First-principles data

crystal & symmetry & functional & E_vac − E_VBM [eV] \\
\hline
Na₃Nb₂O₆Ta (0001) & P6̄m2, no. 187 & r²SCAN & 2.6 \\